Within r2SCAN and r2SCAN+rVV10, BaYAgSeS2 (Cmcm) is found to have a static dielectric constant ε$_{0}$ of 16. Within r2SCAN+U and HSE06, Sr$_{4}$MnTiO$_{8}$ (Cmmm, orthorhombic) is found to have a static dielectric constant ε$_{0}$ of 25. As measured, MoSe2 (P63/mmc) has a static permittivity of 20 (in the basal plane). MoSe$_{2}$ (P-6m2, hexagonal) was studied in r2SCAN and r2SCAN+rVV10, where its static dielectric constant ε$_{0}$ equals 11. In experiments on Co4Nb2O9 (P-3c1), the static permittivity is 16.4 (ceramic, at microwave frequency). corundum-type Co$_{4}$Nb$_{2}$O$_{9}$ was studied in r2SCAN+U and HSE06, where its static dielectric constant ε$_{0}$ equals 18. CuSe$_{2}$O$_{5}$ (C2/c, monoclinic) was studied in r2SCAN+rVV10 and HSE06, where its static dielectric constant ε$_{0}$ equals 8. Within r2SCAN, Sr2ZrO4 (Pbam) is found to have a static dielectric constant ε$_{0}$ of 26. LiInF$_{4}$ (Pbcn, orthorhombic) was studied in r2SCAN, where its static dielectric constant ε$_{0}$ equals 8. Mg7FeSi4O16 (P-1) was studied in r2SCAN+U and HSE06, where its static dielectric constant ε$_{0}$ equals 7. ZnV$_{2}$O$_{4}$ (I4$_{1}$/a, tetragonal) was studied in PBEsol+U, where its static dielectric constant ε$_{0}$ equals 13. BaV$_{2}$(P$_{2}$O$_{7}$)$_{2}$ (C2/c, monoclinic) was studied in r2SCAN+U and HSE06, where its static dielectric constant ε$_{0}$ equals 9. AlVO$_{4}$ (Cmcm, orthorhombic) was studied in r2SCAN, where its static dielectric constant ε$_{0}$ equals 9. Within r2SCAN, ErBO3 (C2/c) is found to have a static dielectric constant ε$_{0}$ of 12. Within r2SCAN+U and HSE06, Ba$_{2}$CrO$_{4}$ (Pnma, orthorhombic) (remark: has imaginary modes) is found to have a static dielectric constant ε$_{0}$ of 22. Ba$_{2}$CaCr$_{2}$O$_{6}$ (I4/mmm, tetragonal) was studied in r2SCAN+U and HSE06, where its static dielectric constant ε$_{0}$ equals 17. Within r2SCAN, ZnNi(CN)4 (P42/mcm) is found to have a static dielectric constant ε$_{0}$ of 3. Within r2SCAN and r2SCAN+rVV10, HgCd7Te8 (F-43m) is found to have a static dielectric constant ε$_{0}$ of 12.